Computed values

Q: What does r²SCAN give for V_O + H near the interface of o-Hf₀.₅Zr₀.₅O₂(100) on amorphous SiO₂ (orthorhombic Hf₀.₅Zr₀.₅O₂ side, distance to interface 1 = 1.8 Å) (remark: one site in one model; the defect moves or rebonds away from this site; the passivant doesn't stay bonded at the defect; a nearby site is lower; a lower state of another sort isn't counted; includes a wider rearrangement of the stack; its depth differs with its charge; not checked against measurements)?
A: The binding energy (positive if bound) relative to interstitial H 6.2 Å into the orthorhombic Hf0.5Zr0.5O2 (Fermi level at the VBM of orthorhombic Hf0.5Zr0.5O2) is -0.31 eV and the binding energy (positive if bound) relative to interstitial H 6.2 Å into the orthorhombic Hf0.5Zr0.5O2 (Fermi level at mid-gap of orthorhombic Hf0.5Zr0.5O2) is -0.31 eV.